## AsPSe$_{3}$ in #12
r2SCAN+D3(BJ) results
remark: doubtful: the cell and its end members may not have kept one structure
energy of mixing from P2Se3 and As2Se3 in the C2/m structure: 7.980 meV/atom

## Ag2InGaTe4 in I-42m, (100) surface, 6.3 Å film
PBEsol results
ionization energy: 4.79 eV